* Nb2W3S5Se5 (Cm): DFT-r2SCAN N(E) within ~0.4 eV of EF 0.298 states/eV per atom
* gamma-SnF2 (P41212, no. 92), (001) slab, film thickness 12.4 Å: DFT-PBEsol ⟨dNN⟩ 2.089 angstrom, film thickness (nucleus to nucleus) 11.69 angstrom, shortest interatomic distance 2.084 angstrom